formula; system; theory; remark; initial-state term of ΔE_B(As 3d) (reference: As on the Si site, defect charge +1) [eV]
4H-SiC; (As_Si–Cl_C) defect complex, 4H polytype, charge 0, on the Si site with 4 C at 1.89 to 1.90 Å and the C site with 4 Si at 1.88 to 1.90 Å, atom: As with 3 C at 1.91 to 1.92 Å and 3 Si at 2.52 Å, part of the defect; r²SCAN ΔSCF; such values missed their lab check; -1.63